First-principles data

Al10MoW in P312, strained +1.12% in shear between [11-20] and [1-100]; EAM (force field); energy relative to the unstrained cell: 0.148 meV/atom; shear stress: 0.265 GPa
CuAu-ordered AsGa2Sb, +0.75% isotropic strain within the (100) plane; B3LYP (remark: doubtful: it includes the strain energy of another functional's geometry); energy relative to the unstrained cell: -0.546 meV/atom
rock-salt silver chloride in Fm-3m, uniaxial strain ∥ [001]: +3%; GFN1-xTB (tight binding); energy relative to the unstrained cell: 4.439 meV/atom; uniaxial stress, positive in tension: 2.110 GPa
C5Nb4Ta in C2/m, uniaxial strain ∥ [010]: -1.5%; PET-OMAD-S (machine-learned potential); energy relative to the unstrained cell: 2.587 meV/atom; uniaxial stress, positive in tension: -4.995 GPa
tantalum disulfide, freestanding sheet, biaxially strained in plane by -1.2%; PET-OMAD-S (machine-learned potential); energy relative to the unstrained cell: 3.993 meV/atom; mean in-plane stress, positive in tension: -1.721 N/m
cubic perovskite BTO, +3% biaxial strain in (001), no Poisson relaxation; MACE-MPA-0 (machine-learned potential); energy relative to the unstrained cell: 26.41 meV/atom; mean in-plane stress, positive in tension: 9.874 GPa
chalcopyrite AgAlSe2 in I-42d, -4.5% biaxial strain in the (100) plane, other dimensions held; DFT (PBE); energy relative to the unstrained cell: 39.96 meV/atom; mean in-plane stress, positive in tension: -6.202 GPa
TaMoAs2I2 in Cm, -2% uniaxial strain along [010]; PBE+D3(BJ); energy relative to the unstrained cell: 4.181 meV/atom; uniaxial stress, positive in tension: -2.961 GPa
tungsten mononitride in P6_3/mmc, uniaxial strain ∥ [1-100]: +2.25%; SevenNet-0 (machine-learned potential); energy relative to the unstrained cell: 5.081 meV/atom; uniaxial stress, positive in tension: 7.037 GPa
Ni4O8SiTi in F-43m, uniaxial strain ∥ [001]: +1.6%; rigid-ion Morse (force field); energy relative to the unstrained cell: 1.369 meV/atom; uniaxial stress, positive in tension: 2.685 GPa
Mo2S3Se in P3m1, +3.6% axial strain along [1-100] at fixed cross-section; PET-MAD-S 1.6+D3(BJ) (machine-learned potential); energy relative to the unstrained cell: 14.58 meV/atom; uniaxial stress, positive in tension: 6.768 GPa
LaCo5 in Cccm, -2.4% uniaxial strain along [010]; CHGNet 0.3.0 (machine-learned potential); energy relative to the unstrained cell: 2.562 meV/atom; uniaxial stress, positive in tension: -2.343 GPa